Computed values

At the LAK on r2SCAN geometries level, an In atom (bonded to 5 O; to 6 O without the defect; 2.17 Å from the defect) at an O vacancy (charge 0; the missing O was bonded to 4 In; nearest metals In at 1.8 Å, In at 2.1 Å, In at 2.2 Å, In at 2.8 Å and In at 3.5 Å) in a-In–Ga–Zn–O with cation ratio In:Ga:Zn = 4:1:1 (remark: such values missed their lab check, which had only other elements; a learned potential made the glass; includes a lasting rearrangement of the glass; the sign means little, as η is near 1) shows a quadrupole coupling constant C_Q of ¹¹⁵In of -141 MHz.
At the r2SCAN ΔSCF on r2SCAN+rVV10 geometries level, a Cl atom (bonded to 2 In of the surface) of reacted HfCl4 (split into Cl3Hf (on In and O) and Cl (on In)) on adsorbate-free In₂O₃(111) in the bixbyite structure (coverage 0.56 per nm²) (remark: its lab check passed, but had no case like this; other products may be lower) shows a BE(Cl 2p3/2) relative to E_vac of the surface prior to adsorption (single-line experimental calibration) of 203.32 eV.
At the DD-PBE0 on HSE06 geometries level, germanium at the aluminum position paired with a nitrogen monovacancy in AlN (aluminum nitride) (charge -3, spin 1/2, about Cs symmetry) shows a net spin magnetization summed over all Al sites of 0.28 electrons, a net spin magnetization summed over all Ge sites of 0.38 electrons and a net spin magnetization summed over all N sites of 0.34 electrons.
According to DD-PBE0 on HSE06 geometries, Cu on Ga's site in zinc-blende GaP (F-43m) (charge -1, spin 1/2, about C1 symmetry, nucleus: Ga with 4 P at 2.34 to 2.37 Å, 3.87 Å from the atom with the most spin) (remark: the isotropic part lacks core polarization) has an A_iso(⁶⁹Ga) of -26.8 MHz and a dipolar hyperfine coupling T(⁶⁹Ga) (A∥ = A_iso + 2T) of -0.62 MHz.
At the r2SCAN-D4/SMD//B3LYP-D4 level, the aqueous cleavage of the Si-Sn bond of SiH2(OH)-SnH3 (a cluster model of SiGeSn) by F⁻ (3 further explicit waters, etchant at 1 mol/L, associative path) (remark: this method missed its lab check; rough, as its top isn't a saddle) shows a Gibbs energy of activation at 25 °C taken as the largest increase from the reactants or any preceding minimum of 34.4 kJ/mol and a lg(k/s⁻¹) per bond from Eyring theory at 25 °C and c(etchant) = 1 mol/L of 6.8.
At the r2SCAN+rVV10 level, a short-circuited capacitor of tetragonal P4mm KNbO₃(001) with Rh-terminated RhAl(001) electrodes (16 cation planes thick, ending in NbO2 below and KO above, CsCl-type RhAl strained to fit the film, abrupt single-domain model, polarized toward the top interface, reached by spontaneous reversal from the opposite polarity, planes counted from the interface that the polarization points away from) (remark: not checked against measurements; the electrode is strained by up to 5.6%) shows an average atoms-in-molecules (AIM) charge per cation in cation layer 1 of 2.61 e, an average atoms-in-molecules (AIM) charge per cation in cation layer 2 of 0.84 e, an average atoms-in-molecules (AIM) charge per cation in cation layer 3 of 2.84 e, an average atoms-in-molecules (AIM) charge per cation in cation layer 4 of 0.83 e, an average atoms-in-molecules (AIM) charge per cation in cation layer 5 of 2.85 e and an average atoms-in-molecules (AIM) charge per cation in cation layer 6 of 0.83 e.
At the rev-vdW-DF2 level, Ni(tmeda)(C2H5)Cl adsorbed on Al-terminated NiAl(100) (tmeda: tetramethylethylenediamine) (remark: a bond is so stretched that an adsorbate may be little more than its pieces; a pose with a barely broken bond is lower; some starts fell apart, so it may be short-lived) shows a length of the Ni–Cl bond in the adsorbed state of 2.38 Å.
According to HISS, oxygen vacancy in amorphous In–W–O (In:W = 5:1) (Fermi level at the conduction band minimum, against ½O2) (remark: a learned potential made the glass; not checked against measurements; single trapped electrons weren't searched, and may be lower in hybrids; at some sites another trap is over 1 eV lower) has a formation energy spread (1σ) over sites at charge 0 of 0.82 eV.
According to HISS, F-doped amorphous In-Zn-O (one F_O, In:Zn = 1:5) (remark: a learned potential made the glass; not checked against measurements; a lower hop is often missed; one hop doesn't show how mobile it is; the sites that gave a value needn't be typical) has a σ over sites of the minimum single-hop migration barrier, F at q = +1 of 0.44 eV.
According to r²SCAN, AlSb (F-43m) with C on 1.56% of the Sb sites (2.7×10²⁰ cm⁻³) (periodic array of neutral dopants, at the undoped r2SCAN+rVV10 lattice, no spin-orbit coupling) (remark: not checked against measurements) has an E_V(doped) − E_V(undoped) with the host cores aligned of 0.025 eV, a band-unfolding weight of the VBM state of 98 %, a VBM weight on C of 0.4 %, a CBM energy of the doped crystal relative to the pristine CBM, after alignment at the host cores of -0.012 eV, a Bloch character retained by the conduction band edge of 75 % and a C-projected weight of the conduction-band edge of 3.7 %.
According to PBEsol on HSE06 geometries, Co on Zr's site in monoclinic ZrO2 (P21/c) (charge 0, spin 5/2, about C1 symmetry, nucleus: Co with 6 O at 1.84 to 2.15 Å, part of the defect and with the most spin) (remark: not checked against measurements) has a ⁵⁹Co NQCC of 54.9 MHz.
According to HSE06 on r2SCAN geometries, an In atom (with a share of the trapped electrons; neighbours O at 2.10, 2.10 and 2.14 Å; nearest metal In at 2.84 Å; 1.42 Å from the defect) at an O vacancy (charge 0; the missing O was bonded to 4 In; nearest metals In at 1.4 Å, In at 2.0 Å, In at 2.4 Å, In at 2.8 Å and Zn at 3.7 Å) in amorphous ternary oxide containing indium and zinc in a mole ratio of 2 to 1 (remark: such values missed their lab check, which had only other elements; a learned potential made the glass) has a quadrupole coupling constant C_Q of ¹¹⁵In of 217 MHz and a quadrupolar asymmetry parameter η_Q of 0.38.